LAK ΔSCF on r2SCAN geometries gives a hydroxyl's O at interstitial H (charge -1; with two electrons trapped on metals) in non-crystalline In2O3 (remark: a learned potential made the glass; most sites may ionize in a larger cell; some sites aren't minima in HSE06; most sites include a lasting rearrangement of the glass; most sites are probably less stable than at charge +1) a 1σ spread of the O 1s core-level binding-energy shift over 16 sites of 0.27 eV. harmonic transition-state theory on RPBE//rev-vdW-DF2 predicts that the elementary step SiH4* + F* ⟶ SiH3* + HF* on F-precovered Mo(110) at 10.7 F per nm² (periodic surface cell of 1.12 square nanometres) (remark: an adsorbed state may be short-lived; the layer rearranges into a higher form than its reference, and a lower one may exist; the layer has a lower arrangement that the search missed; the barrier may be too high, as the path starts above the reactants' lowest state; only an estimate, as no saddle converged) has a log10 of the reverse reaction rate per site in s⁻¹ at unit coverages and 300 °C of -2.8. LC-ωPBE-D3(BJ)/SMD//B3LYP-D4 predicts that the wet-etch step in which aqueous H2O2 breaks the Ge-O bond of the GeO2 cluster model Ge(OH)F2-OGe(OH)3 while keeping its own O-O bond (3 additional explicit H₂O, etchant at 1 mol L⁻¹, associative reaction path) (remark: this method missed its lab check) has a Gibbs free energy change for forming the third intermediate (adduct) from the isolated reactants at 25 °C of 20.3 kJ mol⁻¹, a free energy of the H-transfer transition state TS4 relative to the isolated reactants at 25 °C of 24.9 kJ mol⁻¹, a G_rel of the 4th intermediate (adduct, 25 °C, separated reactants as reference) of 21.8 kJ mol⁻¹, a Gibbs free energy of the fifth transition state (Ge–O bond cleavage) relative to the separated reactants at 25 °C of 35.8 kJ mol⁻¹ and a ΔG_PC relative to isolated reactants (T = 25 °C) of 21.1 kJ mol⁻¹. HSE06 predicts that H at an interstitial site in baddeleyite (ZrO2) (charge 0, spin 1/2, about C1 symmetry, nucleus: Zr with 7 O at 2.05 to 2.30 Å, 5.71 Å from the atom with the most spin) (remark: hardly checked against measurements for such a metal; this charge is never the stable one; the orbital term is left out, and may be large; the isotropic part lacks core polarization) has a ⁹¹Zr anisotropic hyperfine coupling constant b (A∥ = a + 2b) of 0.39 MHz.